Calculated properties

r²SCAN gives In2Bi2Sr3BaS10 (space group Cm) an avg. distance from Ba to its 8 NNs of 3.267 Å and an avg. distance from Sr to its 8 NNs of 3.194 Å.